We ran r2SCAN+rVV10 on Lu3ZnP3S in R3m and found that its computed band gap is 0.00 eV.
When ilmenite-type BiNaO3 is calculated with G₀W₀@r2SCAN, the computed excess of the least direct gap over the band gap by G0W0, before the exciton is 0.15 eV.
We ran r2SCAN+rVV10 on NbPSe3 in R-3, No. 148 and found that its energy of formation is -0.39 eV per atom.
We ran PBE on VLaN2 in P4/mmm, No. 123 and found that its volume is 13.8 Å³ per atom.
When Mn2CaO4 in I4_1/a, No. 88 (bands: r2scan) is calculated with constrained RPA (on r2SCAN's bands without spin), the repulsion U in the frontier d bands by constrained RPA is 3.8 eV, the Hund's coupling J in the frontier d bands by constrained RPA is 0.45 eV, the ratio U/W of the frontier d bands by constrained RPA is 1.46 and the ratio of the cost of moving an electron between two ions to its orbitals' spread by hopping is 2.44.
When Pt3La2RbAs3 in P-6m2, No. 187 is calculated with r2SCAN, the density is 8.82 g/cm³, the cohesive energy is 4.96 eV/atom and the states at Fermi level is 0.44 per eV per atom.
We ran PBE on Ga2ZrSc in I4_1md, No. 109 and found that its computed band gap is 0.00 eV.
We ran r2SCAN on In7ZnCaSr in P4mm, No. 99 and found that its net moment is 0.00 μB per atom.
When Ni2BeP in Fm-3m is calculated with r2SCAN, the net moment is 0.00 μB per atom.
We ran r2SCAN on AlAcO3 in Pm-3m and found that its computed least direct gap is 4.73 eV.
We ran PBE on Pb4O3Br2 in P42/mcm and found that its computed least direct gap is 1.30 eV.
When K2PdBi2 in Cmcm is calculated with HSE06, the computed least direct gap is 0.84 eV.
When TiNi2O4 in I4/mmm, No. 139 is calculated with r2SCAN+U, the largest atomic moment is 1.64 μB, the magnetisation is 0.00 T and the lead of parallel spins over the best other order is -107 meV per magnetic atom.
We ran r2SCAN on PtLa4BaSi4 in Cmcm, No. 63 and found that its largest atomic moment is 0.15 μB, its magnetisation is 0.04 T, its size of the spin polarisation at Fermi level is 6 % and its lead of parallel spins over the best other order is 0.0 meV per magnetic atom.
We ran r2SCANh on rhombohedral double perovskite TaBiBa2O6 and found that its energy of formation is -2.76 eV per atom.
We ran r2SCAN on TiSr2O4 in P2_1/m, No. 11 and found that its energy of formation is -3.28 eV per atom. Experiment gives TiSr2O4 (I4/mmm) a formation enthalpy of -2287.4 kJ/mol (298 K).